Computed values

When a vacant oxygen site in scheelite-type LuVO4 (under the most favorable growth conditions for the defect) is calculated with r2SCAN with HSE06 band edges, the E_form at the VBM (q = 0) is 2.12 eV. When interstitial H in rhombohedral BaBiO3 in R-3 (in the growth that favours it most) is calculated with r2SCAN with HSE06 band edges (remark: further charges may be stable), the E_form at the VBM (q = +1) is 0.24 eV. When tungsten replacing antimony in Ba3MgSb2O9 in #194 (under the most favorable growth conditions for the defect) is calculated with r2SCAN with HSE06 band edges, the E_form at the VBM (q = +1) is -2.57 eV, the E_form at the VBM (q = 0) is 1.52 eV and the E_form at the VBM (q = -1) is 5.84 eV. We ran r2SCAN+rVV10 with HSE06 band edges on antimony replacing tin in alpha-SnSe (under the most favorable growth conditions for the defect) (remark: further charges may be stable) and found that its E_form at the VBM (q = -1) is 1.98 eV. When aluminum replacing titanium in Ba2Ti4O9F2 in #12 (4i, frac. coords. 0.17 0 0.23, growth conditions minimizing the defect's E_form) is calculated with r2SCAN with HSE06 band edges (remark: further charges may be stable), the E_form at the VBM (q = 0) is 1.93 eV. We ran r2SCAN with HSE06 band edges on interstitial copper in 4H-SiC (under the most favorable growth conditions for the defect) and found that its E_form at the VBM (q = +1) is 3.23 eV. We ran r2SCAN with HSE06 band edges on niobium replacing tin in BiSnSbO6 in #163 (under the most favorable growth conditions for the defect) and found that its E_form at the VBM (q = +1) is -1.54 eV, its E_form at the VBM (q = 0) is 1.02 eV and its E_form at the VBM (q = -1) is 4.27 eV. We ran r2SCAN with HSE06 band edges on manganese replacing scandium in Sc2S3 in #70 (16g site at (0.12, 0.12, 0.04), under growth conditions most favorable to the defect) and found that its E_form at the VBM (q = +1) is -0.21 eV and its E_form at the VBM (q = 0) is 0.49 eV.